Computed values

| Crystal | Symmetry | System | Functional | Remark | Result |
|---|---|---|---|---|---|
| alpha-quartz SiO₂ | P3₂21 | (As_{Si} + Al_{Si}) complex, charge +1, spin 1/2, about C1 symmetry, nucleus: O with 1 Si at 1.61 Å and 1 Al at 1.70 Å, 2.72 Å from the atom with the most spin | HSE06 hybrid DFT | HSE06, which gave the structure, may spread the hole too far | ¹⁷O Fermi contact term -14.0 MHz; ¹⁷O dipolar hyperfine coupling T (A∥ = a_iso + 2T) -18.4 MHz; ¹⁷O NQCC -3.22 MHz; EFG asymmetry parameter η 0.67; local spin population from Voronoi analysis 0.109 electrons; s-orbital spin population in the atom's PAW sphere 0.003 electrons |
| m-HfO₂ | - | Ni_{Hf}, charge -2, spin 1, about C1 symmetry, nucleus: O with 2 Hf at 1.99 to 2.01 Å and 1 Ni at 2.05 Å, 2.05 Å from the atom with the most spin | PBEsol on HSE06 geometries | - | ¹⁷O Fermi contact term -20.6 MHz; ¹⁷O dipolar hyperfine coupling T (A∥ = a_iso + 2T) -7.86 MHz; local spin population from Voronoi analysis 0.089 electrons |
| α-Al₂O₃ | - | (Hᵢ + Ge_{Al}) complex, charge +1, spin 1/2, about C1 symmetry, nucleus: O with 3 Al at 1.85 to 1.99 Å and 1 Ge at 1.93 Å, 1.93 Å from the atom with the most spin | HSE06 hybrid DFT | this charge is never the stable one | ¹⁷O Fermi contact term -138 MHz; ¹⁷O dipolar hyperfine coupling T (A∥ = a_iso + 2T) -20.2 MHz; local spin population from Voronoi analysis 0.122 electrons; s-orbital spin population in the atom's PAW sphere 0.015 electrons; atomic p spin population ρp (PAW sphere) 0.095 electrons |